{"compound": "MgGa2Al3", "space_group": "C2/m", "method": "r2SCAN", "colour CIELAB (L*)": 95, "colour CIELAB (a*)": 0.00, "colour CIELAB (b*)": 0.00, "colour CIELAB (C*)": 0.00}
{"compound": "lanthanum monotelluride (LaTe)", "space_group": "P6_3/mmc", "method": "r²SCAN+rVV10", "colour CIELAB (L*)": 52, "colour CIELAB (a*)": 7, "colour CIELAB (b*)": -10, "colour CIELAB (C*)": 12}